Computed values

Q: What does SevenNet-0 (machine-learned potential) give for As2TaOsO8 (I-4)?
A: The lowest optical phonon at the zone centre (negative if imaginary) is -206.5 cm⁻¹.